GaAl2Sb3 in P3m1, (11-20) surface, 6.5 Å film; SCAN; ionisation energy: 5.0 eV
ordered Hf0.5Ti0.5O2 in I4_1/a, #88; rev-vdW-DF2+U (remark: doubtful: it includes the strain energy of another functional's geometry); E_mix (ref. HfO2 and TiO2, both P42/nmc): -44.83 meV/atom
Al6As5P in P31m, #157, (10-10) surface plane, 18.1 Å film; WC; ionisation energy: 5.2 eV
NiCuAl2 in P4/mmm, #123, (110) surface plane, 6.1 Å film; WC; E_vac − E_F: 4.7 eV
FeB-type YPt, (010) surface plane, 9.0 Å film; PW91; surface energy per unit area: 1.5 J m-2
CaF2-type cobalt disilicide, (111) surface plane, 9.2 Å film; GGA-PBEsol; electronic DOS in a window of about ±0.2 eV centered on the Fermi energy: 0.648 states/eV per atom
antimony trisulfide in C2/m, #12; PBEsol+D3(BJ); calculated E_g: 0.7 eV; vs experiment: Sb2S3 (Pnma): band gap 1.63 eV (300 K, direct)
Al2NP in P3m1, #156, (11-20) surface plane, 5.2 Å film; PBEsol+D3; ionisation energy: 5.3 eV
TaFe in Pm-3m, #221; r²SCAN; average volume per atom: 14 A^3/atom
ordered Sn0.25Si0.75 in Fmm2, #42, (010) surface plane, 9.7 Å film, hydrogen-capped; HSE06@PBE; calculated E_g: 1.3 eV
LiAuSn2 in P-3m1, #164; GGA-PBEsol; electronic DOS in a window of about ±0.4 eV centered on the Fermi energy: 0.360 states/eV per atom
HfSSe in P3m1, sheet, 1 layer; PET-MAD-S 1.6+D3(BJ) (machine-learned potential); cleavage energy: 0.3 J m-2
CrNbC2 in P-6m2, #187; GGA-PBE; a: 2.903 Å; cell length c: 5.476 Å; ρ: 7.021 g/cm^3; ⟨d_NN⟩: 2.119 Å; smallest interatomic separation: 2.072 Å
ordered CdSe0.8Te0.2 in Cm, #8, neutral selenium monovacancy (site 4 of 4), 30-atom cell, from the pure elements; MACE-MPA-0 (machine-learned potential); E_f: 2.6 eV
MnP-type platinum monogermanide, (001) surface plane, 9.1 Å film; DFT-LDA; E_vac − E_F: 5.0 eV
beta-silicon nitride in P6_3/m, #176, neutral native silicon interstitial, 28-atom cell; GGA-PBEsol; calculated largest energy gap near the Fermi level: 1.805 eV; calculated gap between the highest occupied and lowest unoccupied levels: 0.926 eV; vs experiment: undoped Si3N4 (amorphous): band gap 5.0 eV (298 K)
CdI2-type platinum diselenide, 2D slab, 1 layer; PBE+D3(BJ); electron affinity: 4.3 eV
dimolybdenum nitride in P6_3/mmc, #194, neutral molybdenum monovacancy, 24-atom cell, Mo-rich; GGA-PBE; E_f: 2.4 eV
B2 nickel monoaluminide in Pm-3m, #221, (110) surface plane, 10.2 Å film; PW91; electronic DOS in a window of about ±0.2 eV centered on the Fermi energy: 0.502 states/eV per atom
ordered Ba0.5Sr0.5ZrO3 in I-42m, #121, niobium on the zirconium site, 1 in 8; GGA-PBEsol; substitutional energy: 2.6 eV
CaMgH4 in P2_1/m, #11, (001) surface plane, 12.0 Å film; GGA-PBEsol (remark: doubtful: it includes the strain energy of another functional's geometry); surface energy per unit area: 0.3 J m-2
In3P2As in C222, #21, neutral phosphorus monovacancy (site 1 of 3), 24-atom cell; GGA-PBE (remark: doubtful: the moment doesn't fit the electron count, so bands are partly filled on this k-mesh); calculated largest energy gap near the Fermi level: 0.407 eV; calculated gap between the highest occupied and lowest unoccupied levels: 0.000 eV
GaAlNAs in P3m1, (11-20) surface, 3.6 Å film; r²SCAN (remark: doubtful: it includes the strain energy of another functional's geometry); surface energy per unit area: 0.2 J m-2
Sn4S7Se in R3m, Ga substituting for Sn (next to 6 S), 1 in 8; PBE+D3(BJ) (remark: doubtful); total magnetization of the cell: 0.360 Bohr magnetons; largest local spin magnetic moment μ_spin: 0.036 Bohr magnetons
silver; r²SCAN (remark: doubtful); electronic DOS in a window of about ±0.4 eV centered on the Fermi energy: 0.313 states/eV per atom
antimony selenide in Pnma, #62; PBE+D3; directionally averaged hole effective mass (harmonic mean): 0.401 m₀
NaBiSSe in R3m, #160, (11-20) surface plane, 6.1 Å film; PET-MAD-S 1.6 (machine-learned potential); surface energy per unit area: 0.6 J m-2
GeSeS in Ima2; PBE+D3(BJ); calculated E_g: 1.1 eV
Pb3Sn2S5 in C2/m, #12, (010) surface plane, 4.2 Å film; HSE; calculated E_g: 2.3 eV
ordered Sc0.5Ga0.5N in P3m1, #156, (11-20) surface plane, 10.1 Å film; LAK; electron affinity: 2.3 eV
ordered SrZr0.5Ti0.5O3 in P4mm, #99; rSCAN; calculated E_g: 3.0 eV
ordered Mg0.5Cd0.5Te in R3m, #160, (11-20) surface plane, 13.9 Å film; PBE+D3; calculated minimum vertical band gap: 1.670 eV